interstitial O near the interface of SiO2 on the polar faces of 4H-SiC, 0.6 Å into the amorphous SiO2 from interface 2, the C face, (000-1), of 4H-SiC against SiO2, bonded to 1 C + 2 Si at charge +2, bonded to 2 Si at charge -2 by DFT (r2SCAN) (remark: one site in one model; shallow levels aren't counted) -> stable charge with the Fermi level at the VBM of 4H-SiC 0.00 e, stable charge with the Fermi level at the CBM of 4H-SiC -2 e